DFT results

- B1 neptunium monosulfide: DFT-r2SCAN computed band gap Eg 0.00 eV